Relaxed structures from a DFT study of these cases:
- bulk wurtzite AlN; stress-free
- bulk rock-salt TiN; stress-free
- a shorted capacitor of wurtzite AlN (0001) between Ti-ended TiN(111) electrodes; 8 cation planes thick, rock-salt TiN strained to fit the film, abrupt single-domain model

They can include metastable forms, forms that only their symmetry keeps from distorting, and reference structures, such as a clean host or a free molecule. Many lattices were held, and may come from another functional. Learned potentials proposed many of the starting structures, and made any amorphous part.

A periodic stack of film and electrode (24 Al, 32 N and 12 Ti atoms), relaxed in r2SCAN+rVV10 with its third lattice vector free:
68
Lattice="0 5.3705 0 -4.651 2.6853 0 0 1.7989 29.2603" pbc="T T T"
N -1.551 2.69 1.888
N -3.101 5.375 1.888
N -0.001 5.375 1.888
Al -3.101 3.585 2.471
Al -0.001 3.585 2.471
Al -1.551 6.271 2.471
N -3.101 3.586 4.369
N -0.001 3.586 4.369
N -1.551 6.271 4.369
Al -1.551 2.691 4.955
Al -3.101 5.376 4.954
Al -0.001 5.376 4.954
N -1.55 2.689 6.852
N -3.1 5.375 6.852
N 0 5.375 6.851
Al -3.101 3.584 7.437
Al -4.65 6.27 7.436
Al -1.55 6.269 7.437
N -3.101 3.581 9.334
N 0 3.582 9.333
N -1.55 6.267 9.334
Al -1.55 2.687 9.919
Al -3.101 5.372 9.919
Al 0 5.371 9.921
N -1.551 2.685 11.815
N -3.101 5.37 11.815
N -0.001 5.37 11.82
Al -3.1 3.581 12.402
Al -0.001 3.578 12.402
Al -1.553 6.266 12.402
N -3.098 3.584 14.301
N -0.001 3.577 14.301
N -1.555 6.269 14.301
Al -1.551 2.687 14.909
Al -3.102 5.372 14.909
Al -0.001 5.371 14.862
N -1.552 2.688 16.798
N -3.102 5.373 16.798
Al -0.001 1.761 17.485
Al -1.523 4.495 17.482
Al -3.13 7.18 17.482
Ti -1.55 2.689 19.71
Ti -3.104 5.375 19.71
Ti -0.002 5.376 19.698
N -3.091 3.594 20.805
N -0.002 3.572 20.805
N -1.564 6.279 20.805
Ti -0.002 1.792 21.993
Ti -1.55 4.48 21.987
Ti -3.105 7.165 21.987
N -1.552 2.695 23.188
N -3.102 5.38 23.188
N -0.002 5.379 23.185
Ti -3.1 3.592 24.385
Ti -0.002 3.595 24.389
Ti -1.556 6.277 24.385
N -0.002 1.805 25.615
N -1.553 4.49 25.611
N -3.102 7.176 25.611
Ti -1.555 2.702 26.628
Ti -3.1 5.388 26.628
Ti -0.002 5.386 26.627
N -1.551 2.7 28.672
N -3.102 5.386 28.672
N -0.001 5.386 28.672
Al -0.001 1.805 29.25
Al -1.551 4.49 29.249
Al -3.101 7.176 29.249

A periodic stack of film and electrode (24 Al, 32 N and 12 Ti atoms), relaxed in r2SCAN+rVV10 with its third lattice vector free:
68
Lattice="0 5.3705 0 -4.651 2.6853 0 -1.5498 -0.8755 28.843" pbc="T T T"
N -4.654 2.69 1.861
N -1.552 2.691 1.864
N -3.101 5.375 1.86
Al -1.552 0.9 2.462
Al -3.103 3.585 2.463
Al -4.653 6.271 2.462
N -1.553 0.898 4.346
N -3.104 3.584 4.347
N -4.653 6.269 4.347
Al -4.654 2.689 4.951
Al -1.553 2.688 4.95
Al -3.103 5.374 4.951
N -4.653 2.688 6.835
N -1.552 2.688 6.834
N -3.102 5.374 6.835
Al -1.552 0.898 7.439
Al -3.102 3.583 7.439
Al -4.652 6.268 7.439
N -1.549 0.898 9.323
N -3.099 3.583 9.323
N -4.65 6.269 9.323
Al -4.65 2.688 9.928
Al -1.549 2.688 9.927
Al -3.099 5.373 9.927
N -4.648 2.688 11.813
N -1.548 2.688 11.812
N -3.098 5.374 11.812
Al -1.547 0.898 12.417
Al -3.097 3.583 12.418
Al -4.648 6.268 12.417
N -1.549 0.897 14.304
N -3.099 3.583 14.305
N -4.65 6.267 14.304
Al -4.65 2.687 14.909
Al -1.549 2.687 14.91
Al -3.099 5.373 14.91
N -4.651 2.687 16.804
N -1.55 2.687 16.805
N -3.101 5.372 16.804
Al -3.1 1.792 17.445
Al -4.65 4.477 17.446
Al -1.55 4.477 17.446
Ti -4.648 2.688 19.716
Ti -1.551 2.688 19.716
Ti -3.099 5.378 19.718
N -1.547 0.9 20.835
N -3.1 3.59 20.834
N -4.652 6.27 20.835
Ti -3.1 1.802 22.01
Ti -4.654 4.484 21.989
Ti -1.547 4.484 21.989
N -4.647 2.702 23.208
N -1.554 2.702 23.209
N -3.101 5.385 23.209
Ti -1.543 0.913 24.448
Ti -3.101 3.608 24.44
Ti -4.66 6.284 24.448
N -3.102 1.808 25.592
N -4.655 4.494 25.594
N -1.548 4.494 25.594
Ti -4.645 2.711 26.703
Ti -1.559 2.711 26.703
Ti -3.101 5.384 26.706
N -1.558 0.913 28.135
N -4.643 6.286 28.135
Al -3.1 1.864 28.82
Al -4.621 4.473 28.815
Al -1.582 4.471 28.816

A periodic stack of film and electrode (24 Al, 33 N and 12 Ti atoms), relaxed in r2SCAN+rVV10 with its third lattice vector free:
69
Lattice="0 5.3705 0 -4.651 2.6853 0 -0.0005 1.7902 29.2718" pbc="T T T"
N -1.552 2.688 1.886
N -3.103 5.373 1.886
N -0.002 5.373 1.886
Al -3.103 3.583 2.476
Al -0.002 3.583 2.477
Al -1.552 6.268 2.476
N -3.103 3.584 4.369
N -0.002 3.584 4.37
N -1.552 6.269 4.369
Al -1.553 2.689 4.963
Al -3.102 5.374 4.963
Al -0.002 5.375 4.963
N -1.552 2.688 6.856
N -3.102 5.373 6.856
N -0.001 5.373 6.856
Al -3.102 3.583 7.449
Al -0.001 3.583 7.448
Al -1.551 6.268 7.45
N -3.102 3.58 9.342
N -0.001 3.58 9.341
N -1.551 6.265 9.342
Al -1.551 2.685 9.934
Al -3.102 5.37 9.934
Al -0.001 5.37 9.934
N -1.551 2.683 11.827
N -3.102 5.369 11.827
N -0.001 5.369 11.827
Al -3.101 3.578 12.42
Al -0.001 3.578 12.42
Al -1.552 6.264 12.42
N -3.101 3.58 14.313
N -0.001 3.58 14.313
N -1.551 6.265 14.313
Al -1.551 2.685 14.906
Al -3.101 5.37 14.906
Al -0.001 5.37 14.906
N -1.55 2.686 16.808
N -3.101 5.372 16.808
N 0 5.371 16.807
Al 0 1.791 17.437
Al -1.55 4.477 17.437
Al -3.101 7.162 17.437
Ti -1.551 2.685 19.696
Ti -3.102 5.37 19.696
Ti -0.001 5.37 19.696
N -3.101 3.581 20.817
N -0.001 3.581 20.817
N -1.551 6.267 20.817
Ti -0.001 1.788 21.981
Ti -1.551 4.473 21.981
Ti -3.101 7.159 21.981
N -1.551 2.685 23.193
N -3.102 5.371 23.193
N -0.001 5.37 23.194
Ti -3.102 3.583 24.4
Ti -0.001 3.582 24.4
Ti -1.551 6.268 24.4
N -0.001 1.795 25.611
N -1.552 4.48 25.611
N -3.102 7.165 25.611
Ti -1.552 2.692 26.646
Ti -3.102 5.378 26.645
Ti -0.001 5.378 26.645
N -1.552 2.688 28.681
N -3.103 5.374 28.681
N -0.002 5.374 28.681
Al -0.002 1.793 29.264
Al -1.552 4.478 29.263
Al -3.103 7.164 29.263
